{"compound": "HfZr4N4", "space_group": "C2/m", "method": "r2SCAN, Reuss's bound at 300 K", "r2SCAN Reuss-averaged bulk modulus at 300 K [GPa]": 213.1}